Calculated properties

Task: estimate the r2SCAN + spin-orbit coupling result for IrAl3 [P63/mmc] (remark: The undoped crystal's own electrons and holes change the coefficient by 10 μV/K or more up to 10²¹ per cm³ at 300 K, up to 10²¹ at 600 K and up to 10²¹ at 900 K, and the second set's often at heavier doping and lower temperature too. Those values, of which some even have their sign reversed, hang on the overlap, and on giving electrons and holes the same relaxation time. HSE06 gives these bands no gap).
Answer: intrinsic S at T = 300 K (DOS scattering model) -1 μV K⁻¹, intrinsic S at T = 600 K (DOS scattering model) 8 μV K⁻¹ and intrinsic S at T = 900 K (DOS scattering model) 27 μV K⁻¹

Q: What does r2SCAN + spin-orbit coupling give for Ba2Ca2SSb2 [I4/mmm] (remark: The undoped crystal's own electrons and holes change the coefficient by 10 μV/K or more up to 10¹⁹ per cm³ at 900 K, and the second set's often at heavier doping and lower temperature too. Those values hang on the gap, and on giving electrons and holes the same relaxation time. r2SCAN usually makes a gap too narrow. HSE06 gives these bands a gap of 0.88 eV)?
A: The intrinsic S at T = 600 K (DOS scattering model) is -388 μV K⁻¹ and the intrinsic S at T = 900 K (DOS scattering model) is -301 μV K⁻¹.

Task: estimate the HSE06 + spin-orbit coupling result for O2Sb2Se3Sr2 [C2/m].
Answer: intrinsic S at T = 600 K (DOS scattering model) 354 μV K⁻¹ and intrinsic S at T = 900 K (DOS scattering model) 289 μV K⁻¹

Task: estimate the r2SCAN + spin-orbit coupling result for Ag3O4P [P-43n] (remark: The undoped crystal's own electrons and holes change the coefficient by 10 μV/K or more up to 10¹⁸ per cm³ at 600 K and up to 10²⁰ at 900 K, and the second set's often at heavier doping and lower temperature too. Those values, of which some even have their sign reversed, hang on the gap, and on giving electrons and holes the same relaxation time. r2SCAN usually makes a gap too narrow. HSE06 gives these bands a gap of 1.76 eV).
Answer: intrinsic S at T = 300 K (DOS scattering model) -967 μV K⁻¹, intrinsic S at T = 600 K (DOS scattering model) -491 μV K⁻¹ and intrinsic S at T = 900 K (DOS scattering model) -330 μV K⁻¹